Calculated properties

- monoclinic Cs3TlCe2Se6 (C2/m): r²SCAN+rVV10 shifted to the HSE06 gap refractive index at 589 nm approximately along c* 2.83, refractive index at 589 nm in a direction 10° from the a axis 3.11, refractive index along the b axis at 589 nm 3.18
- monoclinic KPbVO5 (C2/c): r²SCAN shifted to the HSE06 gap refractive index nearly perpendicular to (100) at a wavelength of 589 nm 2.05, refractive index along the b axis at 589 nm 2.16, principal index of refraction at λ = 589 nm with vibration direction 7° from c 2.20
- triclinic C14H11N3S2 (P-1): r²SCAN+rVV10 shifted to the HSE06 gap principal index of refraction at λ = 589 nm with vibration direction 12° from c 2.71, refractive index at 589 nm in a direction 20° from the a axis 1.54, refractive index at 589 nm for light polarized at 12° to b 2.26
- monoclinic CrTiF5 (C2/m): r²SCAN+U shifted to the HSE06 gap refractive index at 589 nm approximately along c* 1.50, refractive index at 589 nm in a direction 7° from the a axis 1.57, refractive index along the b axis at 589 nm 1.59
- rhombohedral Rb2MnU3O12 (R-3m): r²SCAN+U shifted to the HSE06 gap real part of the refractive index at 589 nm with the electric field perpendicular to c 2.19, c-axis refractive index at 589 nm 2.27
- monoclinic Li15(NH)7(NH2) (Pc): r²SCAN shifted to the HSE06 gap principal index of refraction at λ = 589 nm with vibration direction 19° from c 1.81, refractive index along the b axis at 589 nm 1.83, refractive index at 589 nm in a direction 17° from the a axis 1.84
- NaCuInCl6 (C2): r²SCAN+rVV10 shifted to the HSE06 gap refractive index at 589 nm in a direction 42° from the a axis 1.73, principal index of refraction at λ = 589 nm with vibration direction 46° from c 1.85, refractive index along the b axis at 589 nm 1.88
- CaMoF6 (R-3): r²SCAN+U shifted to the HSE06 gap real part of the refractive index at 589 nm with the electric field perpendicular to c 1.52, c-axis refractive index at 589 nm 1.54
- monoclinic Y2NiGeO6 (P21/c): r²SCAN+U shifted to the HSE06 gap refractive index at 589 nm approximately along c* 2.00, refractive index at 589 nm in a direction 10° from the a axis 2.03, refractive index at 589 nm for light polarized at 9° to b 2.03
- tetragonal CsTiF4 (P4/nmm): r²SCAN+U shifted to the HSE06 gap real part of the refractive index at 589 nm with the electric field perpendicular to c 1.53, c-axis refractive index at 589 nm 1.57
- monoclinic Tl2TcI4Cl2 (C2/m): r²SCAN+rVV10 shifted to the HSE06 gap refractive index at 589 nm in a direction 52° from the a axis 2.77, principal index of refraction at λ = 589 nm with vibration direction 13° from c 3.29, refractive index along the b axis at 589 nm 3.45
- monoclinic KTl2NpBr8 (C2/m): r²SCAN+rVV10 shifted to the HSE06 gap principal index of refraction at λ = 589 nm with vibration direction 66° from c 2.07, refractive index along the b axis at 589 nm 2.08, refractive index at 589 nm in a direction 22° from the a axis 2.21
- rhombohedral K3NpPu3Te8 (R-3m): r²SCAN+rVV10 shifted to the HSE06 gap real part of the refractive index at 589 nm with the electric field perpendicular to c 3.31, c-axis refractive index at 589 nm 2.49
- orthorhombic CuCd(AsO4)(OH) (Pnma): r²SCAN shifted to the HSE06 gap refractive index na at 589 nm 1.89, refractive index along the b axis at 589 nm 1.92, c-axis refractive index at 589 nm 1.89
- Cs2CuAuF8 (Immm): r²SCAN shifted to the HSE06 gap refractive index na at 589 nm 1.48, refractive index along the b axis at 589 nm 1.74, c-axis refractive index at 589 nm 1.74
- CsScCl4 (Pbcn): r²SCAN+rVV10 shifted to the HSE06 gap refractive index na at 589 nm 1.66, refractive index along the b axis at 589 nm 1.66, c-axis refractive index at 589 nm 1.64